| Crystal | Symmetry | Case | Method | Remark | Result |
|---|---|---|---|---|---|
| orthorhombic RhPS | Pmn2₁ | - | DFT-HSE06 | - | theoretical smallest direct gap 1.780 eV |
| tetragonal Sc₃CoCu₂ | P4/mmm | - | TPSS | - | net moment 0.0 μB/atom |
| SrCaMg4Al4N8 | P1 | +2.25% biaxial strain in the (001) plane, other dimensions held | DFT-r2SCAN | - | energy relative to the unstrained cell 11.60 meV/atom; mean in-plane stress, positive in tension 6.712 GPa |
| tetragonal BaY₂O₂ | I4/mmm | - | DFT-r2SCAN | - | energy of formation -2.6 eV/atom |
| trigonal Zr₂PtS₆ | P3̄m1 | - | DD-RSH-CAM | - | theoretical band gap 1.2 eV |
| hexagonal Hf₄MgGaN₂ | P6̄m2 | - | DFT-r2SCAN | - | energy of formation -1.1 eV/atom |
| trigonal TiWS₃Se | P3m1 | - | rVV10 | - | density of states within about 0.4 eV of the Fermi level 0.315 states/eV per atom; shear modulus (Hill average) 25.63 GPa; Young's modulus (Hill average) 65.96 GPa; elastic constant C11 172.0 GPa; elastic constant C12 50.29 GPa; elastic constant C13 13.14 GPa |
| monoclinic CaTiAs₂O₈ | C2/m | on the lattice of CaTiP2O8 | DFT-HSE06 | - | theoretical smallest direct gap 3.997 eV |
| tetragonal MoCoFe₂ | P4/mmm | - | MACE-MPA-0 (machine-learned potential) | - | energy of formation 0.1 eV/atom |
| tetradymite-type Bi₂Se₂Te | - | +1.2% uniaxial strain along [0001] | rVV10 | - | hole mass (harmonic mean over directions) 0.189 m_e; energy relative to the unstrained cell 0.448 meV/atom; uniaxial stress, positive in tension 0.369 GPa |
| monoclinic Ni₄AuSn | C2/m | on the lattice of Ni4CuSn | v2-sregTM | doubtful: the average over energy may be far from the value at the Fermi level itself, and can even change the other way | density of states within about 0.2 eV of the Fermi level 0.805 states/eV per atom |
| rhombohedral Li₂TeI₆ | R3̄ | - | r²SCAN+D3(BJ) | - | mean electron mass 1.34 m_e |
| Mg3Zn3S5Se | P1 | +2.4% uniaxial strain along [100] | DFT-r2SCAN | - | theoretical band gap 3.1 eV |
| monoclinic Hf₂SnTe₆ | C2/m | on the lattice of Hf2VTe6 | AM05 | - | density of states within about 0.2 eV of the Fermi level 0.357 states/eV per atom |
| Te2Se | R3m | +2.4% biaxial strain in the (0001) plane, other dimensions held | M05-2X | - | theoretical band gap 2.3 eV |
| tetragonal VPd | P4/mmm | on the lattice of VAu | TM | - | density of states within about 0.4 eV of the Fermi level 1.242 states/eV per atom |
| cubic Ba₄Pd | Pm3̄m | on the lattice of Ba4Ni | MACE-MPA-0 (machine-learned potential) | - | shear modulus (Hill average) 7.25 GPa; Young's modulus (Hill average) 19.15 GPa; elastic constant C11 31.76 GPa; elastic constant C12 10.82 GPa; elastic constant C44 5.65 GPa; Poisson's ratio (Hill average) 0.321 |
| tetragonal Hf₃VCo₄ | P4/mmm | +1% biaxial strain in the (001) plane | DFT-HSE06 | - | density of states within about 0.2 eV of the Fermi level 0.291 states/eV per atom; spin polarisation near the Fermi level 50.17 %; largest spin moment on one atom 1.664 μB |
| Ca3P2 | P63/mmc | - | DFT (LDA) | - | mean electron mass 0.26 m_e |
| BaSrO4 | C2/m | at 12 GPa | SevenNet-0 (machine-learned potential) | - | volume 14 Å³/atom |
| Rb3CoH6 | Fm-3m | - | DFT (LDA) | - | volume 14 Å³/atom |
| tetragonal TlAlPo₂ | I4/mcm | +1.5% biaxial strain in the (001) plane | DFT-HSE06 | - | theoretical band gap 0.7 eV |
| Hf2ZrS4Se2 | P-3m1 | - | SevenNet-0+D3(BJ) (machine-learned potential) | - | bulk modulus 40 GPa |
| trigonal Hf₃ZrSi₂Te₂ | P3m1 | - | DFT-HSE06 | - | theoretical band gap 0.0 eV |
| tetragonal V₃In | P4/mmm | on the lattice of Nb3In | HISS | - | bulk modulus 34 GPa |
| trigonal TiMoTaO₆ | P3̄1c | - | TASK | - | net moment 0.3 μB/atom |
| trigonal HfWVTe₆ | P3m1 | - | rev-vdW-DF2 | - | volume 26 Å³/atom |
| CaAl2Te4 | I422 | - | DFT-HSE06 | doubtful | hole mass (harmonic mean over directions) 0.299 m_e |
| orthorhombic Au₂GaSn₂ | Cmc2₁ | -2.4% uniaxial strain along [010] | HSE12s | - | theoretical band gap 0.0 eV |
| orthorhombic Pt₂Ni | Cmcm | - | DFT-PBEsol | - | volume 14 Å³/atom |
| tetragonal WFeNi₆ | P4/mmm | at 5 GPa | DFT-r2SCAN | - | net moment 0.7 μB/atom |
| W5Ta | P4/mmm | +2% biaxial strain in the (001) plane, other dimensions held | DFT-r2SCAN | - | density of states within about 0.2 eV of the Fermi level 0.349 states/eV per atom; energy relative to the unstrained cell 26.26 meV/atom; mean in-plane stress, positive in tension 12.49 GPa |